According to DD-r2SCANH with spin-orbit coupling, tantalum dioxychloride [Cmcm] has an excess of the least direct gap over the band gap by DD-r2SCANH of 0.16 eV.

According to PBE, BGdSi [P-6m2] has a formation energy of -0.7 eV/atom.

According to r2SCAN, BiCaF7 [P2_1/m] has a volume of 16 Å³/atom.

At the PBE level, Al4B12La3 [I4/mmm] shows a net magnetic moment of 0.0 μB/atom.

At the r2SCAN level, Si3Tc5 [I4/mcm] shows a formation energy of -0.4 eV/atom.

At the HSE06 level, AgBr6InRb2 [Pmc2_1] shows a theoretical band gap of 2.0 eV.

According to r2SCAN, SrSc2ThO6 [Pmc21] has a formation energy of -3.8 eV/atom.

According to r2SCAN+U, Mo3O8 [Cmmm] (remark: the magnetic order is undecided) has a largest atomic moment of 0.56 μB, a magnetisation of 0.06 T, a size of the spin polarisation at Fermi level of 8 % and a lead of parallel spins over the best other order of 29 meV per magnetic atom.

At the HSEsol level, TmAgSn2Te4 [Cmmm] shows a density of 7.26 g/cm³ and an energy above competing phases of 42 meV/atom.

At the r2SCAN+rVV10 level, KAgTe [P4/nmm] shows a net magnetic moment of 0.0 μB/atom.

At the r2SCAN+rVV10 level, Ni(NH3)2I2 [Imm2] shows a density of 3.31 g/cm³ and a cohesive energy of 3.27 eV/atom.

At the r2SCAN+rVV10 level, BaO2SSi [Pna2_1] shows a formation energy of -2.7 eV/atom.